Simulation summary

r2SCAN+rVV10 predicts that CH3 adsorbed on the clean m-HfO2(-111) surface (molecular adsorbate, areal density 0.76 nm⁻²) has a shortest bond from adsorbate C to surface Hf of 2.75 Å and a largest change in C-H bond length on adsorption of 0.006 Å.
rev-vdW-DF2 predicts that the cyclo-C(CH3)CH2CH2CH2CH2 adsorption structure on HfN(100) with Hf/N surface termination has a shortest bond from adsorbate C to surface Hf of 2.37 Å and a longest C-C bond length within the adsorbate of 1.55 Å.